First-principles data

I(C) in monoclinic B4C (space group Cm) (on the 2a site with 4 B neighbours at a mean 1.56 Å) was studied in DD-RSH-CAM (remark: this charge state isn't settled), where its I–B nearest-neighbour bond length for charge +2 equals 2.02 Å, its off-centre displacement of the I atom at charge +2 equals 0.49 Å, its I–B nearest-neighbour bond length for charge +1 equals 2.02 Å, its off-centre displacement of the I atom at charge +1 equals 0.51 Å, its I–B nearest-neighbour bond length for charge -2 equals 2.05 Å and its off-centre displacement of the I atom at charge -2 equals 0.56 Å.
Diffusion of interstitial La in bixbyite Sc2O3 (path: the lowest for long-range travel, charge +3) was studied in PBEsol (remark: a rival form or path lies close; not checked against measurements), where its migration volume (positive if pressure raises the barrier) equals 6.6 Å^3, its lowest slope of migration energy vs. tensile biaxial strain in the (001) plane among hop orientations equals -154 meV/%, its biaxial strain sensitivity of the activation energy for migration, (001) plane, tension positive, signed maximum over orientations equals -40 meV/%, its lower limit over orientations of the slope of hopping barrier versus tensile strain, uniaxial loading along [110] equals -75 meV/% and its highest change in migration barrier per unit tensile strain over all orientations, uniaxial stress along [110] equals 21 meV/%.
Within HSE06, the Si(Hf)–V(O) center in HfZrO4 (space group Pc) (on the O site with 2 Hf + 1 Zr neighbours at a mean 2.11 Å, net spin 1 μB at charge +1 and 0 μB at charge 0, in a metastable form at charge +1) (remark: it has rearranged away from the named sites; one charge is never the lowest (negative U); such values missed their lab check) is found to have a full width at half maximum of the emission band at 0 K for electron capture at charge +1 of 0.55 eV.
Within B3LYP-D4/C-PCM, the first Si-N cleavage intermediate (silicon nitride cluster model Si(NH2)3-NH2, etchant HF, aqueous) (1 further explicit water, etchant at 1 mol/L, associative path; at this point: adduct) is found to have a distance between the central Si and the leaving N of 1.766 Å, a Si-F bond length (entering group) of 1.716 Å and an angle between the newly formed bond and the leaving-group bond of 92 degrees.
Within optB88-vdW//rev-vdW-DF2, H atom adsorbed on Ru(10-15) at a CO precoverage of 8.9 nm⁻² (1.35 nm² cell) (remark: the same calculation in rev-vdW-DF2 missed its lab check on clean surfaces; the search may have missed a lower arrangement of the layer) is found to have a formation energy relative to H2(g) of -0.31 eV and a change in adsorbate binding energy from the clean surface (positive = weakened, negative = strengthened) of 0.30 eV.
Within r2SCAN on r2SCAN+rVV10 geometries, a surface Ga atom (bonded to 5 O, and to O of the adsorbate; 1.8 Å below the adsorbate-free surface's top heavy atom) beside the adsorbed product of the step O-GaMe2* + H2O → O-GaMe(OH)* + CH4 (earlier: GaMe3 binds at O-H and loses Me as CH4) on hydroxylated (010) face of beta-Ga2O3 bearing 5.8 terminal and 5.8 bridging OH groups per square nanometer (coverage 0.73 per nm²) (remark: the product may have lower forms) is found to have an initial-state Bader charge of Ga (no core hole) of 2.00 e and a q_Bader(Ga) with the core hole (hole charge included) of 2.41 e.
Within r2SCAN on r2SCAN+rVV10 geometries, a Ga atom (bonded to 3 C, and to O of the surface) of intact adsorbed GaMe3 on clean (101) face of TiO2 in the anatase structure (coverage 0.86 per nm²) is found to have an initial-state Bader charge of Ga (no core hole) of 1.35 e, a q_Bader(Ga) with the core hole (hole charge included) of 1.64 e and an adsorbate's uptake of Bader electrons in response to core ionisation (overstates the charge transfer) of 0.17.
The band of the C-C stretch of CH2 bonded to C and Si (mixed with the C-C stretch of CH3 bonded to C; rock of CH3 bonded to C; one mode per cell) at the reacting site after the step O-H* + Si(nPr)(OMe)3 → O-Si(nPr)(OMe)2* + MeOH on amorphous SiO2 with a surface OH density of 4.1 nm⁻² (1.5 nm² cell) was studied in PBEsol (remark: one small patch, and a learned potential made the glass; another conformer than in r2SCAN+rVV10; the product may have lower forms), where its ⟨d⟩ of the stretching bonds equals 1.532 Å.
A surface O atom (bonded to 3 Zr, and to Si of the adsorbate; 0.6 Å below the adsorbate-free surface's top heavy atom) beside intact adsorbed SiH3(NiPr2) on bare monoclinic ZrO2(-111) (coverage 0.75 per nm²) was studied in PBEsol ΔSCF on r2SCAN+rVV10 geometries (remark: its lab check passed, but had no case like this), where its O 1s binding energy (referenced to the vacuum level of the adsorbate-free surface, calibrated to one measured line) equals 536.05 eV and its O 1s core-level shift with respect to the substrate line equals 0.71 eV.
perovskite SrTiO3 with 4 Ba for Sr in 8 formula units (one quasi-random cell, (110) film clamped to the lattice of SrRuO3, space group Cc) was studied in PBEsol (remark: not checked against measurements; functionals give different space groups; for one orientation of the dopants), where its theoretical E_g equals 2.0 eV.
The reaction Ta-N + HCl → Ta-Cl + H-N of one molecule with one Ta-N bond in Ta3N5 (amorphous) (at one 1.94 Å bond picked for a low product, with the attacked Ta bonded to 5 N, and the leaving N to 3 Ta at angles of 100° and 102° to the bond) was studied in rev-vdW-DF2 on r2SCAN+rVV10 geometries (remark: the same calculation in r2SCAN+rVV10 missed its lab check on reaction energies; a learned potential made the glass; other bonds change too; the search is unsure in glasses with a metal; the molecule falls apart with no barrier; the attacked bond doesn't fully break), where its Δ_rE relative to the infinitely separated molecule and glass, negative if exoergic equals -1.08 eV.
The C(N)–Sc(Al) center in AlN (charge 0, spin 1/2, about C3v symmetry, nucleus: N with 4 Al at 1.88 to 1.90 Å, 2.93 Å from the atom with the most spin, mean of 3 alike) was studied in HSE06, where its p contribution to the site's PAW-sphere spin magnetisation equals 0.031 electrons.